Simulation summary

Q: What does HISS give for Zn_Cd in stannite-type SnCdCu₂Te₄ (1 in every 4 substituted)?
A: The calculated energy separation between the highest filled and lowest empty states is 0.892 eV.

Task: estimate the HSE06 result for Se_P (site 1 of 3) in In₆N₂P₃As (P3m1, trigonal) (1 in every 9 substituted).
Answer: calculated energy separation between the highest filled and lowest empty states 0.000 eV

Q: What does LDA give for Se_Mo× (next to 4 Se and 2 Te) in Mo₃WSe₇Te (Pm, monoclinic) (24-atom host supercell)?
A: The calculated energy separation between the highest filled and lowest empty states is 0.000 eV.

Task: estimate the LDA result for Zn substituting for Au in Cs3Au2I (P4/mmm) (12.5% Zn).
Answer: calculated energy separation between the highest filled and lowest empty states 0.000 eV

Task: estimate the HSE06 result for Al_Ge (site 1 of 2) in YGe₂NbO₈ (I-4m2, tetragonal) (1 in every 8 substituted).
Answer: calculated energy separation between the highest filled and lowest empty states 0.000 eV

Task: estimate the HSE06 result for NiFeSb₆ (C2/m, monoclinic).
Answer: calculated energy separation between the highest filled and lowest empty states 0.038 eV

Q: What does DSH give for Se_Br in AuCuRb₂Cl₂Br₄ (I4/mmm, tetragonal) (1 in every 12 substituted)?
A: The calculated energy separation between the highest filled and lowest empty states is 0.000 eV, the net spin magnetic moment per cell is 1 μ_B and the maximum site-projected spin moment is 0.822 μ_B.

Task: estimate the r²SCAN0 result for Au_K× in Au₂KCs₃P₂ (Pm, monoclinic) (32-atom host supercell).
Answer: calculated energy separation between the highest filled and lowest empty states 1.006 eV

Task: estimate the mBJ result for Sc_Sb× in ScSbO₄ (I4₁md, tetragonal) (24-atom host supercell).
Answer: calculated energy separation between the highest filled and lowest empty states 2.355 eV

Task: estimate the MN15 result for P_In× in Al₄InPAs₄ (Imm2, orthorhombic) (50-atom host supercell).
Answer: calculated energy separation between the highest filled and lowest empty states 1.809 eV

Q: What does PBEsol+U give for Liᵢ× in NpLi₄O₅ (I4/m, tetragonal) (30-atom host supercell)?
A: The calculated energy separation between the highest filled and lowest empty states is 1.048 eV.

Q: What does LDA give for Zn_Cd in CdCu₂GeS₂Te₂ (C2, monoclinic) (1 in every 4 substituted)?
A: The calculated energy separation between the highest filled and lowest empty states is 0.109 eV.

Q: What does HSE06 give for Ge_B (site 2 of 2) in β-NiB₄O₇ (12.5% Ge doping)?
A: The calculated energy separation between the highest filled and lowest empty states is 0.701 eV, the net spin magnetic moment per cell is 3 μ_B and the maximum site-projected spin moment is 1.771 μ_B.

Task: estimate the HSE06 result for As_Se (site 3 of 5) in Cd₆Se₅Te (Pm, monoclinic) (1 in every 10 substituted).
Answer: calculated energy separation between the highest filled and lowest empty states 0.000 eV

Q: What does HSE06 give for Au_Zn (site 4 of 4) in Zn₄STe₃ (P3m1, trigonal) (1 in every 16 substituted)?
A: The calculated energy separation between the highest filled and lowest empty states is 0.000 eV.

Task: estimate the HSE06 result for Ta_Hf in PdHfSi (Pnma, orthorhombic) (1 in every 16 substituted).
Answer: calculated energy separation between the highest filled and lowest empty states 0.000 eV

Task: estimate the PBEsol result for a neutral W vacancy in InGaWO6 (P-421m) (36-atom cell).
Answer: calculated energy separation between the highest filled and lowest empty states 0.000 eV

Q: What does optPBE-vdW give for BiAgCaSr (F-43m, cubic)?
A: The calculated energy separation between the highest filled and lowest empty states is 0.157 eV.

Task: estimate the DSH result for V_Cu× in BiCu₂KCl₆ (P-1, triclinic) (30-atom host supercell).
Answer: calculated energy separation between the highest filled and lowest empty states 4.114 eV, net spin magnetic moment per cell 1 μ_B and maximum site-projected spin moment 0.902 μ_B

Task: estimate the HSE06+D3(BJ) result for Pb_Ga (site 2 of 4) in 4H-gallium(II) selenide (1 in every 24 substituted).
Answer: calculated energy separation between the highest filled and lowest empty states 0.167 eV and maximum site-projected spin moment 0.132 μ_B

Task: estimate the HSE06 result for Pt substituting for Zn in Cu2ZnGeTe4 (I-42m) (1 in 4).
Answer: calculated energy separation between the highest filled and lowest empty states 0.000 eV

Q: What does HSE06 give for Cu_Sn in NaCl-type tin(II) selenide (1 in every 16 substituted)?
A: The calculated energy separation between the highest filled and lowest empty states is 0.000 eV.

Task: estimate the HSE06 result for a neutral Li interstitial in Ga8N3P3Sb2 (Pm) (32-atom cell).
Answer: calculated energy separation between the highest filled and lowest empty states 0.000 eV

Task: estimate the HSE06 result for Cl_O (next to 2 Mn and 1 Pd) in a sheet of PdMnO₄ (1 in every 24 substituted) (remark: not the ground state).
Answer: calculated energy separation between the highest filled and lowest empty states 1.551 eV, net spin magnetic moment per cell 17 μ_B and maximum site-projected spin moment 2.819 μ_B

Q: What does r2SCAN give for W_In in zinc blende indium(III) nitride (1 in every 27 substituted)?
A: The calculated energy separation between the highest filled and lowest empty states is 0.000 eV.

Q: What does DD-PBE0 give for Fe_B in BN (boron nitride) (F-43m, cubic) (1 in every 27 substituted)?
A: The calculated energy separation between the highest filled and lowest empty states is 3.326 eV, the net spin magnetic moment per cell is 4.999 μ_B and the maximum site-projected spin moment is 3.874 μ_B.

Task: estimate the HSEsol result for Se_As in Ga₂In₂AsSb₃ (P3m1, trigonal) (1 in every 4 substituted).
Answer: calculated energy separation between the highest filled and lowest empty states 0.000 eV

Task: estimate the vdW-DF2 result for Zn₃Co₂Sr (P6/mmm, hexagonal).
Answer: calculated energy separation between the highest filled and lowest empty states 0.000 eV

Q: What does B3PW91 give for Sb_Na× in Na₂CsSbSe₄ (I-42m, tetragonal) (32-atom host supercell)?
A: The calculated energy separation between the highest filled and lowest empty states is 1.305 eV.

Task: estimate the HSE06 result for Al substituting for Sn (next to 3 Si and 1 Sn) in Sn5Ge7Si4 (P3m1) (1 in 15).
Answer: calculated energy separation between the highest filled and lowest empty states 0.000 eV

Task: estimate the HSE06+D3(BJ) result for Te_Sc× (site 2 of 2) in Bi₃Sc₂SbTe₉ (P1, triclinic) (30-atom host supercell).
Answer: calculated energy separation between the highest filled and lowest empty states 0.000 eV

Q: What does r²SCAN+D3(BJ) give for V_S× (site 3 of 3) in Sn₄S₃Se₄Te (Pm, monoclinic) (24-atom host supercell)?
A: The calculated energy separation between the highest filled and lowest empty states is 0.059 eV.